Computed values

Formula  Space group  System  Method  Remark  Vacuum work function [eV]  expt.
CrFeSb2  P-3m1, trigonal  (10-10)-oriented surface, 6.8 Å film  PBEsol  -  4.6  -
Au  -  (111) surface slab, about 12 Å thick  BLYP  -  5.4  -
RuFe2Ni  P4/mmm, tetragonal  (110)-oriented surface, 4.2 Å film  PBEsol  -  4.5  -
CSi3  P3m1  (11-20) surface, 6.8 Å film  r2SCAN  -  4.8  -
Fe2Ni  P-3m1, trigonal  (10-10)-oriented surface, 10.5 Å film  PBEsol  -  4.3  -
CsMn2P2  I4/mmm, tetragonal  (101)-oriented surface, 11.1 Å film  PBEsol  -  3.8  -
NbTiGe2  Cmmm  (010) surface, 9.5 Å film  PBEsol  -  3.9  -
AlCu  P-6m2, hexagonal  (11-20)-oriented surface, 9.8 Å film  rSCAN  -  4.1  -
CoPt  -  (001) surface slab, about 9 Å thick ({10-10} on the underlying hexagonal axes), with Fe for the outermost Pt  PBEsol  -  4.9  -
In2Bi  P6_3/mmc, hexagonal  (11-20)-oriented surface, 5.5 Å film  PBE  -  4.2  -
WPt3  I4/mmm, tetragonal  (100)-oriented surface, 7.8 Å film  PBE  -  5.4  -
NbMo  Cmmm, orthorhombic  (100)-oriented surface, 8.1 Å film  PBEsol  -  3.6  -
Ti3CN2  P-3m1, trigonal  (10-10)-oriented surface, 7.8 Å film  PBEsol  -  3.9  -
NiCuIn  P3m1  (11-20) surface, 8.7 Å film  LDA  -  4.7  -
PdNiSn2  Pmn21  (100) surface, 5.8 Å film  PBE  -  4.3  -
PdTe2  P-3m1  (10-10) surface, 17.7 Å film  PBE  -  4.7  -
Nb2WCN2  Amm2, orthorhombic  (010)-oriented surface, 7.3 Å film  PBEsol  -  4.2  -
CdNiTiTe4  -  neutral Cd-on-Te antisite (next to 3 Ni and 3 Ti) in a sheet, 28-atom cell  LDA  doubtful  4.8  -
L10 NiFe  P4/mmm  (110) surface, 7.1 Å film  PBE  -  4.6  -
rutile VO2  P42/mnm  (100) surface, 13.6 Å film  LDA  -  6.0  VO2 (P21/c): work function = 4.81 eV
Sb2SeTe2  -  P_Se in a sheet, 25% P  HSE06  doubtful  5.2  -
CoPdSi2  P2_1, monoclinic  (001)-oriented surface, 4.6 Å film  PBEsol  -  4.8  -
breithauptite (NiSb)  P6_3/mmc, hexagonal  (10-10)-oriented surface, 13.6 Å film  LDA  -  4.7  -
Co3Pd2  -  (001) surface slab, about 8 Å thick ({210} on the underlying cubic axes)  WC  -  4.5  -